rev-vdW-DF2//r²SCAN+rVV10 predicts that the reaction O-H* + Mo(PhEt)2 → O-Mo(PhEt)(PhEt·H)* (Mo(PhEt)2 = bis(ethylbenzene)molybdenum) on a-SiO$_2$ with a surface OH coverage of 4.1 per nm² (1.45 nm² periodic slab model) (remark: r2SCAN+rVV10 missed its lab check on barriers; a lower path may exist; an approximate top, which may be no true saddle; one patch of a glass that a learned potential made; the slab has a lower form) has an activation energy from the adsorbed state of 1.02 eV and a ΔE‡ relative to the separated reactants of -0.05 eV.
rev-vdW-DF2//r²SCAN+rVV10 predicts that the reaction Si2H6(g) → SiH3* + SiH3* (dissociative adsorption) at the two atoms of one dimer (bare Si and bare Si) on otherwise Cl-covered Si(001)-2×1 (2.36 nm² cell) (remark: r2SCAN+rVV10 missed its lab check on barriers) has an activation barrier relative to the adsorbed state of 0.47 eV, a ΔE$_{TS}$ with reactants at infinite separation as reference of -0.21 eV, a reverse activation energy of 2.26 eV and an E$_a$,overall (largest energy increase from any state to a later one) of 0.47 eV.